compound	symmetry	method	remark	calculated energy gap [eV]
YSc$_{2}$O$_{4}$	Cmcm	r2SCAN+rVV10	-	0.0
DyTiO$_{3}$Cl	C2/m	HSE06 hybrid DFT	4f levels left out	5.0